Calculated properties

LDA predicts that TaSTe in R3m has a DOS within ~0.2 eV of E_F of 0.983 states/eV per atom and an average electron speed at the Fermi level of 2.088 10⁵ m/s.